First-principles data

single Fe adatom on α-cristobalite SiO2(101) with 2.4 OSiMe3 and 2.4 OH per nm², without surface reaction by rev-vdW-DF2 (remark: the same calculation in r2SCAN+rVV10 missed its lab check; may include a change of the surface itself; an atom lies within the surface) → binding energy relative to the free atom (positive = bound) 0.57 eV
MgAl2O4 with an amorphous structure, one triplet O2 molecule, at one cell's bottleneck, in a ring of 4 Al, 1 Mg and 5 O atoms, centred 1.93 Å from the nearest atom of the undisturbed glass, closest contact O to Al 2.22 Å, at the transition state by r²SCAN+rVV10 (remark: a learned potential made the glass; bonds of the glass change; the search can miss sites where the gas takes an electron or reacts; for the intact gas, which may also react with the glass; the gas is partly an ion, which semilocal DFT favours; some of the gas's spin passes to the glass; one of the path's saddles is unconfirmed, so the barrier may be too low; a lower path may be missing) → q_Bader(molecule) -0.57 e, retained fraction of the free molecule's spin moment, m/m_free 0.75, internuclear distance of the molecule's bond 1.294 Å, displacement of the most displaced atom of the amorphous host 1.77 Å, glass strain energy 2.70 eV, strain energy remaining after removal of the gas 1.78 eV
InGaZnO4 in the R3m structure with 11.1% V occupancy of the Zn positions (dopant density 1.4×10²¹ cm⁻³), crystalline, Ga and Zn in distinct layers, ordered neutral dopants, lattice constants fixed at pristine r2SCAN values, SOC neglected by HSE06 on r²SCAN geometries (remark: not checked against measurements; unreliable, as the coarse k-mesh may polarize the carriers falsely) → valence-band-edge spin splitting ΔEv (minority − majority) 0.007 eV, CBM exchange splitting ΔEex (minority − majority) 0.011 eV
diamond cubic silicon in #227, complex formed by a Se substitutional and an In substitutional, minimum-energy configuration at every charge state by DFT-r2SCAN → relaxation volume of the defect with charge +1, electron chemical potential at the VBM 16.3 Å³, V_rel (q = +1, EF = CBM) 13.4 Å³, change in formation energy per unit tensile biaxial strain in the (001) plane for charge state +1 with the Fermi level at the valence band maximum -124 meV/%, dE_f/dε for uniaxial stress ∥ [110] (ε > 0 in tension, q = +1, EF = E_VBM, min. over orientations) -63 meV/%, max ∂E_form/∂ε for [110] uniaxial stress, tension positive, maximum taken over orientations, charge state q = +1, εF = VBM -53 meV/%
amorphous In-Ga oxide (In:Ga = 1:5), In atom (bonded to 5 O; 3.56 Å from the defect) at an O vacancy (charge 0; the missing O was bonded to 1 In and 2 Ga; nearest metals Ga at 1.5 Å, In at 1.8 Å, Ga at 2.3 Å, Ga at 3.2 Å and Ga at 3.4 Å) by LAK on r²SCAN geometries (remark: such values missed their lab check, which had only other elements; a learned potential made the glass) → QCC C_Q for In-115 134 MHz
(La, Ta) co-doped monoclinic Hf0.5Zr0.5O2 (P21/c) with 6.25% La and 6.25% Ta on the cation sites, lattice-matched to the polar phase's (001) plane under +2% biaxial strain, own minimum-energy orientation, cation disorder from a single Hf14Zr14La2Ta2O64 SQS by r²SCAN+rVV10 → effective coordination number of Ta 6.2, average length of bonds to Ta 2.034 Å, effective coordination number of O 3.3, average length of bonds to O 2.134 Å
S/Al(110) (single adatom) by transition-state theory on PBEsol with r²SCAN+rVV10's prefactor (remark: the same calculation in r2SCAN+rVV10 missed its lab check on barriers) → surface-diffusion hop rate per path, lowest-barrier direction, 25 °C 3.3e+08 s⁻¹, surface-diffusion hop rate per path, lowest-barrier direction, 100 °C 2.2e+09 s⁻¹, surface-diffusion hop rate per path, lowest-barrier direction, 250 °C 1.9e+10 s⁻¹, surface-diffusion hop rate per path, lowest-barrier direction, 400 °C 6.2e+10 s⁻¹
HfO2/Si(001) interface, Si atom (bonded to 1 F at 1.61 Å and 3 Si at 2.34 to 2.40 Å; bonded to the added F; 0.7 Å into the Si from the interface) at a Si dangling bond (backed by three Si) with added F (charge 0; 0.1 Å into the amorphous HfO2 from the interface) in a stack by r²SCAN ΔSCF on HSE06 geometries (remark: atoms' shifts narrowly missed their lab check; one small model of the interface; the frozen core made Si's shifts 12% too large in test molecules) → silicon 2p core-electron binding energy relative to its average inside the Si with the defect absent 1.09 eV
wurtzite gallium nitride in #186, complex formed by Li at an interstitial site and Sc at the Ga position, in the q = +1 charge state by DFT-r2SCAN → Q_N (Bader, single atom at r = 4.4 Å from the defect centre) -1.62 e
polar orthorhombic ZrO2 (space group Pca2_1) with 12.5% of the cations replaced by Gd and 6.25% of the anions replaced by F, σ = 0, Zr28Gd4O60F4 SQS (one configuration), homogeneous P reversal through Pbcm, O anions traversing the metal planes by DFT (LDA) (remark: the same calculation in r2SCAN+rVV10 missed its lab check; real films switch at far lower fields) → intrinsic coercive field from max. dE/dP along the path, forward switching 15.3 MV/cm, intrinsic Ec from the steepest slope of the path (backward) 15.0 MV/cm
reaction Ir(CH2CHCH2)3(g) → Ir(s) + CH2CCH2(g) + 3 C2H2(g) + 5/2 H2(g) by ωB97M(2) with measured sublimation enthalpies (remark: the same calculation in ωB97M-V missed its lab check) → ΔH_rxn(298 K) 7.52 eV
c-boron nitride, Au at the B position, at the chemical-potential limit giving the lowest formation energy, Δμ(Au) = 0 eV, Δμ(B) = -1.6 eV (elemental references) by r²SCAN with HSE06 band edges (remark: not converged with the cell's size; the defect may not keep this charge in a larger cell; an unsure finite-size correction; not checked against measurements) → formation energy E_f of the defect with charge +3 for a Fermi level at the top of the valence band 11.63 eV
copper in #225, substitutional Ag-P pair (both on Cu sites), 108-site supercell, pair separation 4.38 Å, lattice-site separation 4.37 Å, 2 common host neighbors by DFT-r2SCAN → relaxation volume change ΔV_rel on pairing -0.2 Å³, maximum host-atom displacement 0.07 Å, net Bader charge of silver -0.17 e, shortest Ag-Cu interatomic distance 2.59 Å, displacement of Ag from the ideal lattice site 0.00 Å, net Bader charge of phosphorus -0.57 e
amorphous mixed oxide of indium, gallium and zinc in the atomic proportions 1:4:1, Ga atom (neighbours O at 1.87, 1.88 and 1.90 Å; H at 1.59 Å; nearest metal In at 2.97 Å; 1.54 Å from the defect) at an O vacancy holding one H (charge -1; as H on metal; the missing O was bonded to 3 Ga; nearest metals Ga at 1.5 Å, Ga at 2.1 Å, Ga at 2.4 Å, Ga at 3.7 Å and Ga at 3.8 Å) by HSE06 on r²SCAN geometries (remark: such values missed their lab check; a learned potential made the glass; metals trap two of the electrons, and in HSE06 such forms are almost never as stable as charge +1) → C_Q(⁷¹Ga) 27.2 MHz, asymmetry ηQ of the quadrupole coupling tensor 0.89
amorphous oxide of In and Ga in the atomic ratio 1:2, O atom (neighbours Ga at 1.82 Å (which has 4 O), In at 2.11 Å (6 O), In at 2.14 Å (6 O); 3.88 Å from the defect) at an O vacancy (charge 0; the missing O was bonded to 1 In and 2 Ga; nearest metals Ga at 1.6 Å, Ga at 1.8 Å, In at 2.2 Å, Ga at 3.2 Å and Ga at 3.5 Å) by LAK with a full core hole on r²SCAN geometries (remark: such values missed their lab check; a learned potential made the glass) → O K-edge absorption onset shift relative to the same atom without the defect -0.43 eV, O K-edge absorption centroid shift relative to the same atom without the defect -0.16 eV
zircon-type hafnium silicate, complex formed by La at the Hf position and Al at the Si position, q = -1, S = 1/2, approximately C1 symmetry by DD-PBE0 on HSE06 geometries → N↑ − N↓ summed over all Al atoms -0.01 electrons, N↑ − N↓ summed over all Hf atoms -0.02 electrons, N↑ − N↓ summed over all La atoms 0.01 electrons, N↑ − N↓ summed over all O atoms 1.02 electrons, N↑ − N↓ summed over all Si atoms 0.00 electrons
pristine palladium (111) substrate, Zn atom (in C2H5Zn; bonded to C, and to 3 Pd of the surface) of the adsorbed product of the step ZnEt2 → ZnEt* + Et*, surface concentration Γ = 0.95 nm⁻² by r²SCAN+rVV10 (remark: the product may have lower forms) → Zn–C bond length 1.96 Å, distance from Zn to the nearest surface Pd atom 2.49 Å, maximum Zn–Pd bond distance to the substrate 2.54 Å, height relative to the topmost heavy atom of the surface before adsorption 1.9 Å
amorphous mixed oxide of indium, gallium and zinc in the atomic proportions 2:1:1, O atom (of a hydroxyl; neighbours Ga at 1.98 Å (which has 4 O), Zn at 2.26 Å (5 O), In at 2.28 Å (6 O); H at 1.016 Å; 1.02 Å from the defect) at interstitial H (charge +1; as a hydroxyl; nearest metals Ga at 2.3 Å, Zn at 2.5 Å, In at 2.7 Å, Ga at 2.7 Å and Zn at 2.8 Å) by LAK with a full core hole on r²SCAN geometries (remark: such values missed their lab check; a learned potential made the glass) → O K-edge absorption onset shift relative to the same atom without the defect 1.80 eV, O K-edge absorption centroid shift relative to the same atom without the defect 1.19 eV
amorphous HfO2 on amorphous InGaZnO4, Ga atom (bonded to 5 O at 1.85 to 2.09 Å; 2.2 Å from the defect's centre; 3.2 Å into the amorphous InGaZnO4 from the interface) at interstitial H (charge +1; 1.0 Å into the amorphous InGaZnO4 from the interface) in a stack by DFT-HSE06 (remark: one small model of the interface) → ground-state intrinsic atomic orbital charge q_IAO of Ga 1.06 e
monoclinic HfO2(-111) fluorinated to 18.3 F atoms/nm², C atom (bonded to 3 H and N; one of 8 alike) of intact adsorbed Sn(NMe2)4, surface concentration Γ = 0.76 nm⁻² by PBEsol ΔSCF on r²SCAN+rVV10 geometries (remark: its lab check passed, but had no case like this; the surface is metastable, as it has a lower form; a bond of the surface opens) → EB(C 1s) (adsorbate-free surface E_vac = 0, calibrated to one experimental line) 292.45 eV
monoclinic zirconia, complex formed by H at an interstitial site and Nb at the Zr position, charge +1, spin 1/2, about C1 symmetry, nucleus: Zr with 7 O at 2.05 to 2.28 Å, 3.43 Å from the atom with the most spin by PBEsol on HSE06 geometries (remark: hardly checked against measurements for such a metal; the isotropic part lacks core polarization) → anisotropic component (A∥ − A_iso)/2 of the ⁹¹Zr hyperfine tensor -0.45 MHz
RuH(PF3)4 + H2 abstraction channel of the gas-phase H + RuH2(PF3)4 reaction by PW6B95-D3(BJ)//ωB97X-D3(BJ) (remark: the same calculation in ωB97M-V missed its lab check on activation energies) → enthalpy of activation at 298 K (doublet pathway, from separated reactants) -2.5 kJ mol⁻¹
gaseous SbH2I, name: dihydridoiodoantimony by binary-encounter-Bethe (BEB) theory on G0W0 levels//ωB97X-D3(BJ) (remark: not checked against measurements) → electron-impact ionisation rate coefficient for Maxwellian electrons at kT = 2 eV 6.8e-16 m³/s, electron-impact ionisation rate coefficient for Maxwellian electrons at kT = 3 eV 4.7e-15 m³/s, electron-impact ionisation rate coefficient for Maxwellian electrons at kT = 5 eV 2.6e-14 m³/s, electron-impact ionisation rate coefficient for Maxwellian electrons at kT = 10 eV 1.1e-13 m³/s
gas-phase ligand exchange BH(CH3)2 + BH3 → 2 BH2CH3 by ωB97X-D3(BJ) → R_B–C (reacting bond in reactant 1) 1.57 Å, B–C Mayer bond order in the first reactant (reacting bond) 1.17, B Hirshfeld charge (first reactant) 0.19 e, internuclear distance of the reacting B–H bond in the second reactant 1.20 Å, Mayer bond order of the reacting B-H bond in the second reactant 0.98, q_Hirshfeld(B) in reactant 2 0.18 e
Al3Zr in I4/mmm, free-standing 1.36 nm diameter [110] nanowire, D023 structure, 48 atoms per repeat, as Al36Zr12 by DFT-r2SCAN (remark: this method missed its lab check on elements' work functions; magnetic here, unlike the bulk, perhaps spuriously) → Φ 3.99 eV
hexagonal germanium dioxide, complex formed by Y at the Ge position and P at the Ge position, charge 0, C1 symmetry, local vibrational mode: the highest of 9, mainly a stretch of O-P by PBEsol at r²SCAN's lattice (remark: its lab check passed, but had no case like this) → harmonic frequency 1163 cm⁻¹
P on Si's site near the interface of SiO2 on Si(001) (model 3), 4-coordinated site (all O) in amorphous SiO2, 1.5 Å away from interface 2 by DFT-HSE06 (remark: one site in one model; one charge is only metastable; includes a wider rearrangement of the stack; not converged with the cell's size; this method missed its lab check) → Fermi energy relative to the Si VBM at which charge states +1 and -1 are equally stable 1.48 eV, E_CBM(Si) − ε(+1/-1) -0.35 eV, ε(+1/-1) − E_VBM, a-SiO2 5.53 eV, E_CBM(a-SiO2) − ε(+1/-1) 1.94 eV, Fermi energy relative to the Si VBM at which charge states 0 and -1 are equally stable 1.42 eV, E_CBM(Si) − ε(0/-1) -0.30 eV
the reactant complex of the gas-phase protolysis Pt(CH3O)(CH3)(cod) + CH3OH → Pt(CH3O)2(cod) + CH4, singlet; cod: 1,5-cyclooctadiene by PBE0-D3(BJ)//ωB97X-D3(BJ) (remark: not checked against measurements) → enthalpy at 298 K with respect to the infinitely separated reactants -42.1 kJ mol⁻¹
amorphous mixed oxide of indium, gallium and zinc in the atomic proportions 3:2:1, Ga atom (bonded to 4 O; 3.59 Å from the defect) at an O vacancy (charge +2; the missing O was bonded to 2 In, 1 Ga and 1 Zn; nearest metals In at 2.3 Å, In at 2.3 Å, Ga at 2.3 Å, Zn at 2.4 Å and Ga at 3.6 Å) by HSE06 on r²SCAN geometries (remark: such values missed their lab check; a learned potential made the glass; includes a lasting rearrangement of the glass; the sign means little, as η is near 1) → C_Q(⁷¹Ga) -16.9 MHz
nickel monoaluminide in #221, vacancy-assisted Ir migration, Ir_Al + V_Al start, lowest-energy pair with Ir on the Ni site, rich limits from the elemental phases or spontaneous vacancy formation, competing phases ignored by PBEsol on r²SCAN geometries (remark: the same calculation in r2SCAN missed its lab check; a lower, disordered structure isn't counted; an upper bound; diffusion in real samples may be far faster) → activation energy for diffusion including vacancy formation in the nickel-rich limit 2.77 eV, activation energy for diffusion including vacancy formation in the aluminum-rich limit 3.88 eV
SiO2-capped Si0.5Ge0.5(001) pseudomorphically strained to silicon, O atom (bonded to 2 Si at 1.60 to 1.70 Å with an angle of 132°; 3.4 Å from the defect's centre; 1.7 Å into the Si0.5Ge0.5 from the interface) at interstitial H (charge -1; 3.3 Å into the Si0.5Ge0.5 from the interface) in a stack by PBEsol ΔSCF on HSE06 geometries (remark: atoms' shifts narrowly missed their lab check; one small model of the interface; the alloy is an ordered stand-in) → O 1s CLS vs. the same atom with the defect absent -0.96 eV, O 1s chemical shift due to initial-state effects, relative to the same atom in the defect-free system -0.85 eV, final-state contribution to the O 1s core-level shift relative to the same atom without the defect -0.11 eV
beta-Ga2O3 in C2/m, Hf on Ga's site next to Zn on Ga's site, charge +1, spin 1/2, on the Ga site with 4 O at a mean 1.84 Å and the Ga site with 6 O at a mean 2.00 Å, about C1 symmetry by DD-PBE0 on HSE06 geometries → N↑ − N↓ summed over all Ga atoms -0.02 electrons, N↑ − N↓ summed over all Hf atoms 0.00 electrons, N↑ − N↓ summed over all O atoms 1.02 electrons, N↑ − N↓ summed over all Zn atoms 0.00 electrons